First-principles data

a-In–Ga–Zn–O with cation ratio In:Ga:Zn = 2:1:3, Ga atom (bonded to 5 O and 1 H; to 5 O without the defect; 1.89 Å from the defect) at interstitial H (charge -1; as H on metal; nearest metals In at 1.8 Å, Ga at 1.9 Å, Zn at 2.5 Å, Zn at 3.2 Å and In at 3.3 Å); r²SCAN (remark: not checked against measurements; a learned potential made the glass; usually not the lowest form at this charge; includes a lasting rearrangement of the glass; without the cell's charged background, about 0.2 eV higher per unit of positive charge; with the core hole its sign may differ); initial-state Ga 1s binding-energy shift (relative to its element's mean in the defect-free film): -0.01 eV; initial-state Ga 1s binding-energy shift (relative to the same atom without the defect): -0.05 eV
ScF3(100) at its fivefold site, reaction Sc* + 3 F* + N2H4(g) → Sc vacancy + ScF3(N2H4)(g) at a top Sc atom (originally bonded to 5 F), in-plane supercell area: 1.62 nm2; ωB97M-V//r²SCAN+rVV10 (remark: not checked against measurements; includes a rearrangement of the surface; the vacancy's form may be peculiar to r2SCAN+rVV10); overall reaction energy per atom removed: 3.94 eV
Cu(Me-amd) adsorbed on Al/Cu-terminated θ-CuAl2(101), Me-amd: N,N'-dimethylacetamidinate; detailed balance with unit sticking on optB88-vdW//rev-vdW-DF2 (remark: the same calculation in rev-vdW-DF2 missed its lab check on binding energies); log10 of the desorption rate constant in s⁻¹ (200 °C): -30.3; log10 of the desorption rate constant in s⁻¹ (300 °C): -21.7; log10 of the desorption rate constant in s⁻¹ (400 °C): -15.6
amorphous Ga-Zn oxide (Ga:Zn = 1:1), O atom (neighbours Ga at 1.84 Å (which has 4 O), Ga at 1.86 Å (4 O), Ga at 1.94 Å (3 O); 3.18 Å from the defect) at an O vacancy (charge 0; the missing O was bonded to 2 Ga and 1 Zn; nearest metals Zn at 1.6 Å, Ga at 1.6 Å, Ga at 2.7 Å, Zn at 3.7 Å and Ga at 3.7 Å), 1 eV broadening, energy scale calibrated to ZnO's measured peak; r²SCAN with a full core hole (remark: not checked against measurements; a learned potential made the glass); peak cross-section of the O K-edge absorption (1st of 3 peaks): 1.02 Mb; peak cross-section of the O K-edge absorption (2nd of 3 peaks): 1.08 Mb; peak cross-section of the O K-edge absorption (3rd of 3 peaks): 0.43 Mb